DFT (LDA) run on MoSTe in P6_3mc finished: volume = 20.0 Å^3/atom
DFT (r2SCAN) run on Eu2SiN2O2 in P-3m1 finished: volume = 16.0 Å^3/atom